ScMg in Pm-3m, #221, at the lattice parameters of MgLa / r2SCAN / intrinsic resistivity at 300 K: 38.8 μΩ·cm
rock-salt YSe in Fm-3m / PBEsol / intrinsic resistivity at 300 K: 29.9 μΩ·cm
rock-salt NbC, external pressure of 2.5 GPa / PBEsol / intrinsic resistivity at 300 K: 17.2 μΩ·cm [measured: NbC (cubic, Fm-3m) at ambient pressure: resistivity 51.1 μΩ cm]
AlB2-type TaB2 in P6/mmm, #191, [1-100], [0001] shear strain component = +1.8% / r2SCAN / intrinsic resistivity at 300 K: 11.9 μΩ·cm [measured: unstrained TaB2 (P6/mmm): resistivity 14 μΩ cm (298 K, probably sintered sample)]